Simulation summary

- AlN(0001) with a 3:4 ratio of adsorbed F to top-layer Al, C atom (in CH3; bonded to 3 H, and to Al of the surface) of reacted InMe3 (split into C2H6In (on Al and F) and CH3 (on Al)), coverage 1.00 per nm²: r2SCAN ΔSCF on r2SCAN+rVV10 geometries (remark: not checked against measurements; the slab has an unscreened polarization field; other products may be lower) ΔEB(C 1s) relative to gas-phase TMIn (C bound to 3 H and In) -0.77 eV, initial-state part of the C 1s shift relative to C bonded to 3 H and In in gaseous InMe3 0.14 eV, ΔEFS, final-state part of the C 1s CLS referenced to C bound to 3 H and In in gaseous In(CH3)3 -0.91 eV
- TiN(111) with NH adsorbed at 100% of the lattice positions that the next N atoms would occupy, C atom (in C4H10AlO; bonded to H, O and 2 C) of the adsorbed product of the step N-H* + AlMe2(OiPr) → N-AlMe(OiPr)* + CH4, coverage 1.08 per nm²: PBEsol ΔSCF on r2SCAN+rVV10 geometries (remark: not checked against measurements; an idealized termination; the product may have lower forms; the hole is probably overscreened in this small cell) core-level C 1s binding-energy shift (relative to C bonded to H, O and 2 C in gaseous AlMe2(OiPr), after adding the adsorbate-free surface's work function) -2.01 eV